Computed values

Crystal  Space group  Case  Theory  Remark  Result
bare α-Al2O3(0001)  -  I atom (bonded to Hf, and to Al of the surface; one of 3 alike) of intact adsorbed HfI4, coverage 0.73 per nm²  PBEsol ΔSCF on r2SCAN+rVV10 geometries  its lab check passed, but had no case like this; at best metastable, as a reacted form is lower  EB(I 3d5/2) (adsorbate-free surface E_vac = 0, calibrated to one experimental line) 624.95 eV
amorphous In-Ga-Zn oxide (In:Ga:Zn = 3:1:2)  -  O atom (bonded to 2 In and 2 Zn; 3.66 Å from the defect) at an O vacancy (charge +2; the missing O was bonded to 1 In, 2 Ga and 1 Zn; nearest metals Zn at 2.0 Å, In at 2.1 Å, Ga at 2.2 Å, Ga at 2.3 Å and In at 3.7 Å)  r2SCAN  such values missed their lab check; a learned potential made the glass; includes a lasting rearrangement of the glass; the sign means little, as η is near 1  nuclear quadrupole coupling constant C_Q of ¹⁷O 2.30 MHz; asymmetry parameter η of the electric field gradient tensor 0.99
SiI2N(C(CH3)(NCH3))(CH3) adsorbed on Sc/Si-terminated ScSi(010) (axes c < a < b)  -  -  optB88-vdW//rev-vdW-DF2  the same calculation in rev-vdW-DF2 missed its lab check; the program warned about an electronic state; some starts fell apart, so it may be short-lived  formation energy, gas references CH4, NH3, SiH4, HI and H2 -0.26 eV
low-density amorphous InGaZnO4 (4.75 g/cm³) with one O atom replaced by Cl  -  -  HSE06  a learned potential made the glass; not checked against measurements; the sites that gave a value needn't be typical  σ(ΔE_rxn) over sites for filling V_O from ½Cl2 (q = 0 → +1, EF = EC) 0.39 eV; σ(ΔE_rxn) over sites for filling V_O from ½Cl2 (q = +2 → +1, EF = EC) 0.84 eV
COS on partially silylated alpha-cristobalite SiO2(101) with 2.4 OSiMe3 and 2.4 OH per nm²  -  undissociated, 0.61 molecules/nm²  rev-vdW-DF2//r2SCAN+rVV10  not checked against measurements; one of several forms of this termination; at best metastable, as a reacted form is lower in r2SCAN+rVV10  electronic adsorption energy ΔE_ads, exothermic negative -0.30 eV
N on O's site in amorphous In-Ga-Zn oxide (In:Ga:Zn = 5:1:3)  -  at an O site originally bonded to Zn at 2.06 Å, In at 2.09 Å, In at 2.12 Å, In at 2.46 Å  HSE06 (relaxed in HSE06)  a learned potential made the glass; not checked against measurements, and a related check on crystals missed; one site in one model  trap depth Ec − Et (+1/0) 0.75 eV; trap depth Ec − Et (0/−1) 0.42 eV; trap level Et − Ev (+1/−1) 1.50 eV; trap level Et − Ev (+1/0) 1.33 eV; trap level Et − Ev (0/−1) 1.66 eV
W/W via interface, bcc (001) on both sides, with 8.3 O atoms/nm² at the interface  -  bottom-to-top order, close-packed directions parallel  r2SCAN + Landauer transport  this method missed its lab check on sharp joins of pure metals; an idealized interface; it has moments that may be an artifact; a lower structure may exist  ASR (area-specific resistance) 1.32 fΩ m²; mean electron reflectivity 54.0 %; G/A (Landauer) 0.4076 ×10¹⁵ S/m²
amorphous In-Zn-O with In:Zn = 5:1  -  O atom (bonded to 3 In; 3.89 Å from the defect) at interstitial H (charge -1; as H on metal; nearest metals In at 1.9 Å, In at 1.9 Å, Zn at 2.8 Å, Zn at 2.9 Å and In at 3.1 Å)  r2SCAN  not checked against measurements; a learned potential made the glass; usually not the lowest form at this charge; includes a lasting rearrangement of the glass; without the cell's charged background, about 0.2 eV higher per unit of positive charge; with the core hole its sign may differ  O 1s BE shift (initial state only) vs. mean O BE of the defect-free film -0.36 eV; initial-state oxygen 1s core-electron binding energy minus that of the same atom without the defect 0.01 eV
single MoS2 sheet  -  one impact of a neutral 25 eV Ar atom, incident along the normal, on a line that passes 0.98 Å from S at the top and 1.12 Å from Mo 1.6 Å below the top, slab at 0 K, depths below the host's highest atom, negative above it  r2SCAN molecular dynamics  one trajectory, not a mean  kinetic energy of the substrate at t = 1.2 fs 0.00 eV; kinetic energy of the substrate at t = 7.1 fs 0.00 eV; kinetic energy of the substrate at t = 13.1 fs 0.01 eV; kinetic energy of the substrate at t = 19.3 fs 0.34 eV; kinetic energy of the substrate at t = 26.6 fs 3.22 eV; kinetic energy of the substrate at t = 39.6 fs 5.00 eV
TlCu6S4  I4/mmm  r2SCAN structure  r2SCAN + Boltzmann transport with a constant mean free path  this method missed its lab check; so anisotropic that a polycrystal's value can lie far from the mean  apparent carrier concentration from the magnitude of the mean Hall coefficient at 295 K 0.839 ×10²² cm⁻³; Hall mobility at 295 K normalized to a 1 nm mean free path 2.06 cm²/Vs
MoOCl3 adsorbed on Mo/Si-terminated tetragonal MoSi2(110)  -  -  detailed balance with unit sticking on optB88-vdW//rev-vdW-DF2  the same calculation in rev-vdW-DF2 missed its lab check on binding energies  log10 of the thermal desorption rate constant k_des in s⁻¹ at 200 °C -28.3; log10 of the thermal desorption rate constant k_des in s⁻¹ at 300 °C -20.0; log10 of the thermal desorption rate constant k_des in s⁻¹ at 400 °C -14.2
MnP-type nickel monosilicide  Pnma, No. 62  vacancy-assisted diffusion of substitutional Au on Ni sites, path: the lowest for long-range travel along one line  r2SCAN  a rival form or path lies close; not checked against measurements  lowest eigenvalue of the saddle-point elastic dipole tensor relative to the orientation-averaged ground state (positive for lattice expansion) -0.1 eV; middle eigenvalue of ΔP = P_saddle − ⟨P_ground state⟩, with ⟨ ⟩ the average over orientations (positive for lattice expansion) 3.4 eV; max. principal value of the migration dipole tensor, transition state minus orientational average of the ground state (> 0 for expansion) 6.3 eV